We ran r²SCAN on a (1 0 0)-oriented CaCoGe₂Ni surface (I-4m2, #119) (7.9-Å-thick slab) and found that its average nearest-neighbor distance is 2.430 Å, its separation of the film's two opposite outermost atomic planes is 6.429 Å and its min. internuclear distance is 2.269 Å.
When the (110) surface of Co2GaGe (Fm-3m) (6.1 Å film) is calculated with PBEsol, the average nearest-neighbor distance is 2.424 Å, the separation of the film's two opposite outermost atomic planes is 4.519 Å and the min. internuclear distance is 2.363 Å.
When a (1 0 0)-oriented GaRhV₂ surface (I4/mmm, #139) (6.2-Å-thick slab) is calculated with r²SCAN, the average nearest-neighbor distance is 2.501 Å, the separation of the film's two opposite outermost atomic planes is 4.343 Å and the min. internuclear distance is 2.434 Å.
When the (100) surface of LaNiGeN (P4/nmm) (3.8 Å film) is calculated with r²SCAN, the average nearest-neighbor distance is 2.136 Å, the separation of the film's two opposite outermost atomic planes is 2.356 Å and the min. internuclear distance is 1.974 Å.
When a (1 0 0)-oriented CoHfSi surface (I4/mmm, #139) (7.4-Å-thick slab) is calculated with r²SCAN, the average nearest-neighbor distance is 2.406 Å, the separation of the film's two opposite outermost atomic planes is 5.949 Å and the min. internuclear distance is 2.291 Å.
We ran r²SCAN on the (100) surface of Sr2Ni3 (Immm) (6.3 Å film) and found that its average nearest-neighbor distance is 2.558 Å, its separation of the film's two opposite outermost atomic planes is 4.952 Å and its min. internuclear distance is 2.190 Å.
When a (0 1 0)-oriented CdHg₄STe₄ surface (Imm2, #44) (11.3-Å-thick slab) is calculated with r²SCAN, the average nearest-neighbor distance is 2.713 Å, the separation of the film's two opposite outermost atomic planes is 9.461 Å and the min. internuclear distance is 2.632 Å.
We ran r²SCAN on a (11-20)-oriented As₂In₅N₃ surface (R-3m, #166) (3.5-Å-thick slab) and found that its average nearest-neighbor distance is 2.341 Å, its separation of the film's two opposite outermost atomic planes is 3.219 Å and its min. internuclear distance is 2.191 Å.
We ran PBEsol on a (100) slab of As₂CoLaNi (≈8 Å thick, La → Nd substitution at the outermost La sites) and found that its average nearest-neighbor distance is 2.408 Å, its thickness excluding van der Waals radii is 6.627 Å and its nearest-neighbor distance between a substituted site and the rest of the film is 2.995 Å.
We ran HSE06 on a (1 0 0)-oriented CsGaSe₂ surface (C2/c, #15) (10.5-Å-thick slab) and found that its average nearest-neighbor distance is 2.694 Å, its separation of the film's two opposite outermost atomic planes is 9.606 Å and its min. internuclear distance is 2.394 Å.
When a (0 1 0)-oriented Cd₂O₆WZn surface (P2₁/c, #14) (11.0-Å-thick slab) is calculated with HSE06, the average nearest-neighbor distance is 1.934 Å, the separation of the film's two opposite outermost atomic planes is 11.37 Å and the min. internuclear distance is 1.723 Å.
When the (110) surface of Y3CuZn2 (P4/mmm) (9.8 Å film) is calculated with r²SCAN, the average nearest-neighbor distance is 2.905 Å, the separation of the film's two opposite outermost atomic planes is 7.560 Å and the min. internuclear distance is 2.803 Å.
We ran r²SCAN on a (1 0 0)-oriented In₆La₅Sr surface (Immm, #71) (8.3-Å-thick slab) and found that its average nearest-neighbor distance is 3.308 Å, its separation of the film's two opposite outermost atomic planes is 6.146 Å and its min. internuclear distance is 3.186 Å.
We ran HSE06 on a (0 0 1)-oriented Lu₂O₅Zr surface (Cmcm, #63) (16.1-Å-thick slab) and found that its average nearest-neighbor distance is 2.080 Å, its separation of the film's two opposite outermost atomic planes is 14.35 Å and its min. internuclear distance is 1.948 Å.
We ran r²SCAN on a (1 0 0)-oriented P₃Y₂Zr surface (I4/mmm, #139) (7.7-Å-thick slab) and found that its average nearest-neighbor distance is 2.664 Å, its separation of the film's two opposite outermost atomic planes is 6.048 Å and its min. internuclear distance is 2.568 Å.
When a (11-20)-oriented Cd₂Se₃Zn surface (P3m1, #156) (10.5-Å-thick slab) is calculated with HSE06, the average nearest-neighbor distance is 2.527 Å, the separation of the film's two opposite outermost atomic planes is 9.049 Å and the min. internuclear distance is 2.397 Å.
We ran r²SCAN on a (1 0 0)-oriented LaPt₂ScZn surface (I-4m2, #119) (8.1-Å-thick slab) and found that its average nearest-neighbor distance is 2.690 Å, its separation of the film's two opposite outermost atomic planes is 6.393 Å and its min. internuclear distance is 2.561 Å.
We ran HSE06+D3 on a sheet of SnGeSe4 (C2/c) (2 layers) and found that its average nearest-neighbor distance is 2.577 Å, its thickness excluding van der Waals radii is 9.408 Å and its average layer-to-layer distance is 6.322 Å.
We ran r2SCAN+D3(BJ) on a sheet of CuNb2Se6 (C2/m) (1 layer) and found that its average nearest-neighbor distance is 2.485 Å, its thickness excluding van der Waals radii is 3.868 Å, its unit-cell parameter a is 3.392 Å and its lattice parameter b is 18.61 Å.
When the (100) surface of BaMgAg (I4/mmm) (9.4 Å film) is calculated with r²SCAN, the average nearest-neighbor distance is 3.046 Å, the separation of the film's two opposite outermost atomic planes is 7.408 Å and the min. internuclear distance is 2.798 Å.
We ran r²SCAN on the (010) surface of Cu2InSeS2 (Cc) (17.4 Å film) and found that its average nearest-neighbor distance is 2.306 Å, its separation of the film's two opposite outermost atomic planes is 15.89 Å and its min. internuclear distance is 2.192 Å.
When a (1 1 0)-oriented AlIrMgRh surface (F-43m, #216) (8.5-Å-thick slab) is calculated with r²SCAN, the average nearest-neighbor distance is 2.568 Å, the separation of the film's two opposite outermost atomic planes is 6.918 Å and the min. internuclear distance is 2.546 Å.
When a (1 0 0)-oriented Ga₂S₄Sb surface (I4/m, #87) (10.8-Å-thick slab) is calculated with r²SCAN, the average nearest-neighbor distance is 2.327 Å, the separation of the film's two opposite outermost atomic planes is 9.703 Å and the min. internuclear distance is 2.242 Å.
When the (11-20) surface of SrBiO3 (R-3) (6.1 Å film) is calculated with HSE06, the average nearest-neighbor distance is 2.122 Å, the separation of the film's two opposite outermost atomic planes is 5.266 Å and the min. internuclear distance is 1.997 Å.